hydroxyl-covered anatase TiO2(001) with a terminal OH density of 4.7 × 10¹⁴ cm⁻², I atom (in HI2OTi; bonded to Ti; accepting an H bond from O; one of 2 alike) of the adsorbed product of the step O-TiI3* + H2O → O-TiI2(OH)* + HI (earlier: TiI4 binds at O-H and loses I as HI), adsorbate coverage of 0.78 per nm²
functional: HSE06 ΔSCF on r2SCAN+rVV10 geometries
remark: its lab check passed, but had no case like this; the real surface's full reconstruction is left out; the product may have lower forms
I 3d5/2 BE (vs. E_vac of the adsorbate-free surface, one-point calibration to experiment): 624.62 eV